r2SCAN, at 300 K with vibrations predicts that Sc2InS4 [C2/m] has a r2SCAN volume at 300 K including vibrational effects of 23.60 Å³/atom.
r²SCAN predicts that Na₄Ga₃Ti₃O₁₂I [P-43n] has a formation energy of -2.49 eV atom⁻¹.
r2SCAN+D4 gives the (0001) surface of Zr2CI2 [R-3m] a surface energy σ of 0.11 J/m^2.
r2SCAN+DMFT at 600 K with a fixed double counting, paramagnetic, with an assumed rate for phonons gives Mn₃Sb [I4/mmm] a ρ_DMFT(600 K) of 222 uOhm cm and a S(600 K) from paramagnetic DMFT of -1 μV K⁻¹.
r2SCAN+U predicts that CuBe₃AlO₅ [R3m] has a calculated band gap of 3.28 eV.
an optimally tuned hybrid (PBE-based) gives SrTi(BO₃)₂ [R-3] an optimally tuned αSR of 30.0 % and a spread Ω of the Wannier function used in the optimal tuning of 0.97 Å².
r²SCAN gives ScSiSe₃ [R-3] a volume of 25.5 Å³/atom.
r2SCAN+rVV10 predicts that ZnIn2TeS3 [P2/m] has a theoretical density of 4.85 g/cm3, an energy relative to the most stable decomposition products of 44 meV/atom and a cohesive energy of the solid of 3.38 eV atom⁻¹.